When Rb<sub>2</sub>CdI<sub>3</sub>Cl [Immm] is calculated with r²SCAN (remark: doubtful), the hole mass (harmonic mean over directions) is 1.413 m_e.
When ScCo [Pm-3m] is calculated with PBEsol+DMFT, the largest lasting moment of a d shell in the paramagnet is 0.176 μB, the largest instantaneous moment of a d shell is 1.356 μB and the mass enhancement of the quasiparticles is 1.411.
When Zr2Pd2AlSb [I-42d] is calculated with PBEsol+DMFT, the largest lasting moment of a d shell in the paramagnet is 0.000 μB and the largest instantaneous moment of a d shell is 0.817 μB.
We ran PBEsol on Sr<sub>6</sub>AlFeO<sub>2</sub> [Fm-3m] (-1.5% axial strain in the [111] direction) and found that its volume is 26.0 Å³ per atom.
When YSc<sub>2</sub>AlN<sub>4</sub> [Pmmm] is calculated with mBJ, the hole mass (harmonic mean over directions) is 0.433 m_e.
We ran r²SCAN on MoCu [Amm2] and found that its formation energy is 0.30 eV per atom.
When NiAuAl<sub>2</sub> [R3m] is calculated with PBEsol+DMFT, the largest lasting moment of a d shell in the paramagnet is 0.117 μB, the largest instantaneous moment of a d shell is 0.969 μB and the mass enhancement of the quasiparticles is 1.302.
When ZrAuAl [F-43m] (+1% isotropic strain within the (001) plane) is calculated with PBEsol, the energy relative to the unstrained cell is 2.367 meV/atom and the mean in-plane stress, positive in tension is 1.871 GPa.
When W2Nb [Cmcm] (-1.2% biaxial strain in the (100) plane) is calculated with PBEsol (remark: without LO-TO splitting), the highest zone-center phonon is 270 cm⁻¹.
We ran vdW-DF2 on NaLiSrSiO<sub>4</sub> [I-4] (-3% isotropic strain within the (001) plane) and found that its volume is 12.5 Å³ per atom.
When CdHgZn<sub>2</sub>Te<sub>4</sub> [Cm] (+1% axial strain in the [100] direction) is calculated with HSE06, the lowest optical phonon at the zone centre (negative if imaginary) is 28.48 cm⁻¹.
When Cd<sub>5</sub>S<sub>2</sub>Se<sub>3</sub> [R3m] is calculated with PET-OMat-S+D3(BJ) (machine-learned potential), the mean lattice thermal conductivity at 300 K is 4.912 W/(m K), the lattice thermal conductivity across the c axis at 300 K is 4.955 W/(m K) and the mean lattice thermal conductivity at 300 K with a single isotope of each element is 5.023 W/(m K).